Simulation summary

1. monoclinic SrSn(PO4)2 (space group C2/c, No. 15): an optimally tuned hybrid with spin-orbit coupling calculated band gap 7.81 eV [experimental value: SrSn(PO4)2 (phase not stated): optical gap = 3.76 eV (UV absorption edge, UV-Vis absorption)]
2. monoclinic Na5InS4 (space group P2_1/m, No. 11): HSE06 calculated band gap 3.07 eV
3. Ca2Nb2O7 (space group P-31m): HSE06 calculated band gap 6.16 eV [experimental value: Ca2Nb2O7 (phase not stated): band gap = 4.3 eV (powder)]
4. orthorhombic SrPb2O3 (space group Pnma, No. 62): HSE06+D3 calculated band gap 2.61 eV